Calculated properties

According to r2SCAN+rVV10, Sn single atom on defective free-standing 1H-WS2 monolayer with one missing W atom (remark: this method missed its lab check) has a maximum binding energy over all sites, relative to the free atom (positive = bound) of 5.00 eV, a transition-state energy for penetration relative to the free atom of -2.84 eV, a most favorable site energy measured from bulk tin of -1.61 eV, a relative energy of the pass-through transition state (zero: Sn atom in its bulk) of 0.55 eV, a most favorable site energy, adatom on the perfect sheet as reference of -3.98 eV and a transition-state energy of through-layer migration, adatom on the pristine layer as reference of -1.83 eV.
According to rev-vdW-DF2 on r2SCAN+rVV10 geometries, one Re atom on free-standing monolayer h-BN with a four-atom hole (one N and its three neighbours) whose 6 rim atoms are replaced by O (remark: the same calculation in r2SCAN+rVV10 missed its lab check; a second code binds it more weakly) has a maximum binding energy over all sites, relative to the free atom (positive = bound) of 0.23 eV and a transition-state energy for penetration relative to the free atom of 1.33 eV.
At the r2SCAN+rVV10 level, single Rh atom on suspended monolayer h-BN with a B monovacancy, 2% biaxial tension applied (remark: this method missed its lab check) shows a maximum binding energy over all sites, relative to the free atom (positive = bound) of 8.46 eV, a transition-state energy for penetration relative to the free atom of -6.36 eV, a most favorable site energy measured from bulk rhodium of -2.67 eV, a relative energy of the pass-through transition state (zero: Rh atom in its bulk) of -0.58 eV, a most favorable site energy, adatom on the perfect sheet as reference of -7.31 eV and a transition-state energy of through-layer migration, adatom on the pristine layer as reference of -5.21 eV.
At the PBEsol on rescaled r2SCAN geometries level, the substitutional Mo-Cl pair (both on Cu sites) in cubic copper (space group Fm-3m) (4.56 Å pair in a 108-site cell, parent sites 4.37 Å apart, 2 host atoms common to both first shells) (remark: the same calculation in r2SCAN missed its lab check on indium's pairs in Cu and Ag) shows a binding energy E_b (positive values indicate an attractive interaction) of 0.106 eV.
According to r²SCAN, the H-N interstitial pair in cubic elemental tantalum (space group Im-3m) (108-site cell, d(H–N) = 3.22 Å, 1 host neighbor in common, CN(H–Ta) = 4, CN(N–Ta) = 6) (remark: not checked against measurements) has a binding energy E_b (positive values indicate an attractive interaction) of -0.162 eV.
According to HSE06+rVV10 on r2SCAN+rVV10 geometries, Re single atom on defective free-standing graphene with one C vacancy (remark: the same calculation in r2SCAN+rVV10 missed its lab check; a second code binds it more weakly) has a maximum binding energy over all sites, relative to the free atom (positive = bound) of 7.96 eV and a transition-state energy for penetration relative to the free atom of -4.20 eV.
At the r2SCAN+rVV10 level, single Ca atom on free-standing ML 1H-WSe2 with one empty Se column (remark: this method missed its lab check) shows a maximum binding energy over all sites, relative to the free atom (positive = bound) of 3.18 eV, a transition-state energy for penetration relative to the free atom of 1.16 eV, a most favorable site energy measured from bulk calcium of -0.94 eV, a relative energy of the pass-through transition state (zero: Ca atom in its bulk) of 3.40 eV, a most favorable site energy, adatom on the perfect sheet as reference of -2.21 eV and a transition-state energy of through-layer migration, adatom on the pristine layer as reference of 2.13 eV.
According to r2SCAN+rVV10, an isolated Fe atom on suspended single-layer h-BN containing a hexavacancy (one hexagonal ring removed) (remark: this method missed its lab check) has a maximum binding energy over all sites, relative to the free atom (positive = bound) of 5.18 eV, a most favorable site energy measured from bulk iron of -0.29 eV and a most favorable site energy, adatom on the perfect sheet as reference of -4.78 eV.
According to rev-vdW-DF2 on r2SCAN+rVV10 geometries, single Ni atom on free-standing ML 1H-WSe2 with one empty Se column (remark: the same calculation in r2SCAN+rVV10 missed its lab check) has a maximum binding energy over all sites, relative to the free atom (positive = bound) of 4.15 eV, a transition-state energy for penetration relative to the free atom of -2.22 eV, a most favorable site energy, adatom on the perfect sheet as reference of -1.37 eV and a transition-state energy of through-layer migration, adatom on the pristine layer as reference of 0.56 eV.
According to HSE06+rVV10 on r2SCAN+rVV10 geometries, single Pd atom on free-standing ML 1H-WSe2 with one empty Se column (remark: the same calculation in r2SCAN+rVV10 missed its lab check) has a maximum binding energy over all sites, relative to the free atom (positive = bound) of 3.93 eV, a transition-state energy for penetration relative to the free atom of -0.83 eV, a most favorable site energy, adatom on the perfect sheet as reference of -2.05 eV and a transition-state energy of through-layer migration, adatom on the pristine layer as reference of 1.06 eV.
At the RPBE on r2SCAN+rVV10 geometries level, single Ni atom on free-standing ML 1H-MoS2 with one empty S column (remark: the same calculation in r2SCAN+rVV10 missed its lab check) shows a maximum binding energy over all sites, relative to the free atom (positive = bound) of 3.36 eV and a most favorable site energy, adatom on the perfect sheet as reference of -0.72 eV.
At the RPBE on r2SCAN+rVV10 geometries level, Ti adatom on free-standing 1L 1H-WS2 with a V_W + 3V_S defect complex of adjacent sites, cut from the upper face (remark: the same calculation in r2SCAN+rVV10 missed its lab check) shows a maximum binding energy over all sites, relative to the free atom (positive = bound) of 6.74 eV, a transition-state energy for penetration relative to the free atom of -6.69 eV, a most favorable site energy, adatom on the perfect sheet as reference of -5.20 eV and a transition-state energy of through-layer migration, adatom on the pristine layer as reference of -5.15 eV.